First-principles data

r2SCAN+D4 run on Bi4Pt3 in R-3m finished: net moment = 0.00 μB per atom
r²SCAN run on Hg9Rh12Ru3Pr4B8 in P6/mmm (remark: 4f moments left out) finished: net moment = 0.00 μB per atom
r²SCAN run on ZnCN2 in I-4m2 finished: net moment = 0.00 μB per atom
vdW-DF3-opt2 run on InSbO3 in R-3 finished: net moment = 0.00 μB per atom
r2SCAN+rVV10 run on FeSi-type RuSi finished: net moment = 0.00 μB per atom
r²SCAN run on Ga7AgGd8O24 in P-1 (remark: the magnetic order is undecided) finished: net moment = 0.00 μB per atom
r2SCAN+rVV10 run on TiCuCsSeS2 in Cmcm finished: net moment = 0.00 μB per atom
r²SCAN run on IrTi4B3C2 in P-3m1 finished: net moment = 0.00 μB per atom
r²SCAN run on CuZnNiTeO6 in Ibca finished: net moment = 0.00 μB per atom
r²SCAN run on BeNiW in Imma finished: net moment = 0.00 μB per atom
r²SCAN run on KGaS2 in I-42d finished: net moment = 0.00 μB per atom
HSE run on Sc2SiO5 in C2/c finished: net moment = 0.00 μB per atom
r²SCAN run on ZnHg2O3 in Cmc21 finished: net moment = 0.00 μB per atom
r²SCAN run on Gd2IrO6 in P2/c (remark: the magnetic order is undecided) finished: net moment = 0.00 μB per atom
r²SCAN run on Hf2In16Sc3Rb17O40 in Pm finished: net moment = 0.00 μB per atom
r²SCAN run on Au2RuV4 in I4/mmm finished: net moment = 0.00 μB per atom
r²SCAN run on W4Bi2SeS7Cl6 in P3 finished: net moment = 0.00 μB per atom
HSEsol run on Sc8Cu16Y7BTe32 in Cm finished: net moment = 0.00 μB per atom
r²SCAN run on Ti2SiC in P63/mmc finished: net moment = 0.00 μB per atom
HSE run on AlCuLi2SiS5 in P1 finished: net moment = 0.00 μB per atom
r²SCAN run on AlBeCuO3 in R-3m finished: net moment = 0.00 μB per atom
r2SCAN+rVV10 run on Cd2Hg2TeSe3 in P-4m2 finished: net moment = 0.00 μB per atom
r2SCAN+rVV10 run on ZnCd5Hg4Te2S8 in C2 finished: net moment = 0.00 μB per atom
r²SCAN run on Ca7Ag24ZnF48 in Cmm2 (remark: the magnetic order is undecided) finished: net moment = 0.00 μB per atom